crystal, space group, case, functional, remark, ionisation energy [eV], observed
monoclinic NaOH(010), "P21/m, monoclinic", 8.4 Å thick film, r2SCAN+D3(BJ), -, 4.45, -
wurtzite InAs(10-10), "P63mc, hexagonal", 3.8 Å thick film, HSE06 hybrid DFT, -, 5.47, InAs (F-43m): ionisation energy 5.42 eV
BiTeI, "P3m1, trigonal", "nanosheet, 2L", PBE+D4, doubtful, 5.08, -
Si2GeSn(11-20), "R3m, rhombohedral", 8.1 Å film with H-terminated surfaces, DFT-LDA, -, 4.64, -
GeSiO4(100), "P21, monoclinic", 8.8 Å thick film, GGA-PBE, -, 7.13, -
MgZn3O4 (magnesium zinc oxide), "R3m, rhombohedral", "(11-20) surface plane, 4.8 Å thick film", GGA-PBEsol, -, 5.72, -
pyrite-type ZnSe2, Pa-3, "(110) surface, 6.7 Å film", WC, -, 5.02, -
rutile MgF2(101), "P42/mnm, tetragonal", 10.3 Å thick film, GGA-PBE, -, 8.35, -
TiS2 (titanium sulfide), "I-42d, tetragonal", "(110) surface plane, 7.6 Å thick film", GGA-PBEsol, "doubtful: the cells may differ in a second way, such as a distortion that only some of them made, so their differences needn't come from the stated change", 6.55, -
InBP2(11-20), "R3m, rhombohedral", 3.6 Å thick film, GGA-PBEsol, -, 5.41, -
HfTiS4, C2/c, "sheet, 2 layers", GGA-PBE, -, 6.24, -
MgZnO2 (magnesium zinc oxide), "P4/mmm, tetragonal", "(110) surface plane, 8.5 Å thick film", PBE+D3, -, 4.63, -